1. Al [Fm-3m], randomly placed Sb atoms on Al sites, 12.0 per 100 lattice sites: PBEsol (remark: a cell changed shape, which a film might not allow) smallest nearest-neighbour separation between antimony atoms 3.04 Å, d_min(Sb–Al) 2.74 Å, smallest nearest-neighbour separation between aluminum atoms 2.67 Å